First-principles data

Task: estimate the MACE-MPA-0+D3(BJ) (machine-learned potential) result for In4GaSb3As2 in No. 8.
Answer: polycrystalline longitudinal elastic wave velocity v_l 3.634 km s⁻¹, transverse acoustic velocity v_T in polycrystalline form 1.841 km s⁻¹ and θ_D from elastic constants 195.6 K

Task: estimate the DFT-PBEsol result for In2Ga2P2SbAs in No. 6.
Answer: polycrystalline longitudinal elastic wave velocity v_l 4.529 km s⁻¹, transverse acoustic velocity v_T in polycrystalline form 2.515 km s⁻¹ and θ_D from elastic constants 283.9 K

Task: estimate the DFT-PBE result for cubic antiperovskite Sr3SnO (remark: doubtful).
Answer: polycrystalline longitudinal elastic wave velocity v_l 4.370 km s⁻¹, transverse acoustic velocity v_T in polycrystalline form 2.709 km s⁻¹ and θ_D from elastic constants 293.6 K

Task: estimate the PET-MAD-S 1.6 (machine-learned potential) result for In2Al5AsSb4P2 in Cm.
Answer: polycrystalline longitudinal elastic wave velocity v_l 4.742 km s⁻¹, transverse acoustic velocity v_T in polycrystalline form 2.651 km s⁻¹ and θ_D from elastic constants 292.8 K

Task: estimate the DFT-PBEsol result for HfThSi2O8 in No. 119.
Answer: polycrystalline longitudinal elastic wave velocity v_l 6.624 km s⁻¹, transverse acoustic velocity v_T in polycrystalline form 3.368 km s⁻¹ and θ_D from elastic constants 490.6 K

Q: What does DFT-r2SCAN give for ZnCd3Te2Se2 in No. 42?
A: The polycrystalline longitudinal elastic wave velocity v_l is 3.546 km s⁻¹, the transverse acoustic velocity v_T in polycrystalline form is 1.739 km s⁻¹ and the θ_D from elastic constants is 186.7 K.

Q: What does PET-OMAD-S (machine-learned potential) give for cesium silver indium chloride double perovskite?
A: The polycrystalline longitudinal elastic wave velocity v_l is 3.396 km s⁻¹, the transverse acoustic velocity v_T in polycrystalline form is 1.709 km s⁻¹ and the θ_D from elastic constants is 187.9 K.

Q: What does DFT-r2SCAN give for rock-salt yttrium phosphide?
A: The polycrystalline longitudinal elastic wave velocity v_l is 6.330 km s⁻¹, the transverse acoustic velocity v_T in polycrystalline form is 3.826 km s⁻¹ and the θ_D from elastic constants is 443.3 K.

Q: What does PET-OMAD-S+D3(BJ) (machine-learned potential) give for InGa2Al3P3As3 in No. 8?
A: The polycrystalline longitudinal elastic wave velocity v_l is 5.455 km s⁻¹, the transverse acoustic velocity v_T in polycrystalline form is 2.955 km s⁻¹ and the θ_D from elastic constants is 352.0 K.

Experiment gives GaP (F-43m) a longitudinal speed of sound of 6.33 km/s, a transverse speed of sound of 3.75 km/s and a Debye temperature of 446 K (300 K).
Q: What does GFN1-xTB (tight binding) give for 3C-gallium phosphide?
A: The polycrystalline longitudinal elastic wave velocity v_l is 5.650 km s⁻¹, the transverse acoustic velocity v_T in polycrystalline form is 3.156 km s⁻¹ and the θ_D from elastic constants is 370.3 K.

Measurements on AlP (F-43m) find a Debye temperature of 687 K (300 K).
Q: What does DFT-PBEsol give for cubic aluminum phosphide?
A: The polycrystalline longitudinal elastic wave velocity v_l is 7.933 km s⁻¹, the transverse acoustic velocity v_T in polycrystalline form is 4.404 km s⁻¹ and the θ_D from elastic constants is 533.4 K.

In experiments on HgSe (F-43m), the Debye temperature is 151 K (zincblende, from elastic constants, low-temperature limit).
Q: What does DFT-PBE give for zinc-blende HgSe in F-43m (remark: doubtful)?
A: The polycrystalline longitudinal elastic wave velocity v_l is 2.766 km s⁻¹, the transverse acoustic velocity v_T in polycrystalline form is 1.243 km s⁻¹ and the θ_D from elastic constants is 132.8 K.

As measured, GaSb (F-43m) has a longitudinal speed of sound of 4.3 km/s, a transverse speed of sound of 2.52 km/s and a Debye temperature of 267 K (sphalerite, 298 K).
Q: What does DFT-PBEsol give for zinc-blende gallium antimonide (remark: doubtful: the k-mesh, or the interpolation on it, may be too coarse)?
A: The polycrystalline longitudinal elastic wave velocity v_l is 3.878 km s⁻¹, the transverse acoustic velocity v_T in polycrystalline form is 2.202 km s⁻¹ and the θ_D from elastic constants is 238.5 K.

Task: estimate the PET-OMAD-S (machine-learned potential) result for In3GaPSbAs2 in No. 6.
Answer: polycrystalline longitudinal elastic wave velocity v_l 4.023 km s⁻¹, transverse acoustic velocity v_T in polycrystalline form 2.158 km s⁻¹ and θ_D from elastic constants 237.7 K

Task: estimate the PET-OMat-S (machine-learned potential) result for CaAg in No. 166.
Answer: polycrystalline longitudinal elastic wave velocity v_l 3.395 km s⁻¹, transverse acoustic velocity v_T in polycrystalline form 1.714 km s⁻¹ and θ_D from elastic constants 193.8 K

Task: estimate the DFT-PBE result for Mg4TeSe3 in No. 215.
Answer: polycrystalline longitudinal elastic wave velocity v_l 4.318 km s⁻¹, transverse acoustic velocity v_T in polycrystalline form 2.131 km s⁻¹ and θ_D from elastic constants 232.8 K

Q: What does PBEsol+D3 give for MgCdGe2P4 in No. 82?
A: The polycrystalline longitudinal elastic wave velocity v_l is 5.555 km s⁻¹, the transverse acoustic velocity v_T in polycrystalline form is 2.924 km s⁻¹ and the θ_D from elastic constants is 347.7 K.

Experimentally, CdTe (F-43m) has a longitudinal speed of sound of 3.4 km/s (zincblende, 300 K), a transverse speed of sound of 1.7 km/s (zincblende, 300 K) and a Debye temperature of 163 K (sphalerite, 0 K).
Task: estimate the DFT-PBE result for zinc-blende CdTe in F-43m.
Answer: polycrystalline longitudinal elastic wave velocity v_l 3.125 km s⁻¹, transverse acoustic velocity v_T in polycrystalline form 1.575 km s⁻¹ and θ_D from elastic constants 159.5 K

Q: What does DFT-PBE give for BeZn3S4 in No. 215?
A: The polycrystalline longitudinal elastic wave velocity v_l is 5.856 km s⁻¹, the transverse acoustic velocity v_T in polycrystalline form is 3.248 km s⁻¹ and the θ_D from elastic constants is 406.4 K.

In the lab, CaSnO3 (orthorhombic, Pnma) shows a longitudinal speed of sound of 6.97 km/s (polycrystal) and a transverse speed of sound of 4.02 km/s (polycrystal).
Task: estimate the DFT-PBE result for cubic perovskite calcium stannate.
Answer: polycrystalline longitudinal elastic wave velocity v_l 7.100 km s⁻¹, transverse acoustic velocity v_T in polycrystalline form 4.008 km s⁻¹ and θ_D from elastic constants 558.1 K

Task: estimate the PET-OMAD-S (machine-learned potential) result for In6Al5GaP10As2 in No. 1.
Answer: polycrystalline longitudinal elastic wave velocity v_l 5.341 km s⁻¹, transverse acoustic velocity v_T in polycrystalline form 2.887 km s⁻¹ and θ_D from elastic constants 336.6 K

Measurements on AgBr (Fm-3m) find a longitudinal speed of sound of 3.06 km/s (low temperature, LA phonon velocity near zone centre) and a Debye temperature of 140 K (calorimetric).
Q: What does r2SCAN+D4 give for AgBr in F-43m?
A: The polycrystalline longitudinal elastic wave velocity v_l is 2.638 km s⁻¹, the transverse acoustic velocity v_T in polycrystalline form is 0.562 km s⁻¹ and the θ_D from elastic constants is 61.61 K.

In experiments on CdS (P63mc), the Debye temperature is 215 K (from elastic constants, low-temperature limit, T = 0). In experiments on CdS (hexagonal, class 6mm, P63mc), the transverse speed of sound is 1800 m/s (piezoelectrically stiffened shear mode v4D). In experiments on CdS (wurtzite, P63mc), the longitudinal speed of sound is 4.24 km/s.
Q: What does DFT-PBEsol give for NaCl-type cadmium sulphide?
A: The polycrystalline longitudinal elastic wave velocity v_l is 4.698 km s⁻¹, the transverse acoustic velocity v_T in polycrystalline form is 2.494 km s⁻¹ and the θ_D from elastic constants is 307.5 K.

Task: estimate the PET-OMat-S (machine-learned potential) result for Si3Sn2Ge in No. 8.
Answer: polycrystalline longitudinal elastic wave velocity v_l 5.074 km s⁻¹, transverse acoustic velocity v_T in polycrystalline form 3.003 km s⁻¹ and θ_D from elastic constants 335.4 K